Computed values

crystal	case	method	remark	NQCC C_Q for ¹⁷O [MHz]	quadrupolar asymmetry
InGaZnO<sub>4</sub> in a low-density amorphous state at 5.53 g/cm³	O atom (bonded to 2 In, 1 Ga and 1 Zn; to 1 In, 1 Ga and 1 Zn without the defect; 2.55 Å from the defect) at an O vacancy (charge +2; the missing O was bonded to 1 In, 1 Ga and 2 Zn; nearest metals Ga at 2.4 Å, In at 2.5 Å, Zn at 2.5 Å, Zn at 2.8 Å and Ga at 3.2 Å)	r2SCAN	such values missed their lab check; a learned potential made the glass	-2.91	0.83